First-principles data

Formula, Symmetry, Method, Remark, Energy relative to the ordered P-6 structure [meV atom⁻¹]
BSiSnZr₆, P-62c, WC, doubtful: it includes the strain energy of another functional's geometry, 20.68